First-principles data

Q: What does a learned potential (on structures that it relaxed and DFT didn't) give for ferroelectric LiO3Ta (R3c, rhombohedral) (ion: O, by: vacancy, directions: 3)?
A: The migration barrier for O by vacancies in all three directions, by a learned potential is 0.98 eV.

Task: estimate the a learned potential (on structures that it relaxed and DFT didn't) result for Sm2Sn2O7 (Fd-3m) (ion: O, by: vacancy, directions: 3).
Answer: migration barrier for O by vacancies in all three directions, by a learned potential 0.77 eV